| Compound | Symmetry | Functional | Energy of formation [eV per atom] |
|---|---|---|---|
| EuAgSbS3 | P21/c | PBE+U | -1.1 |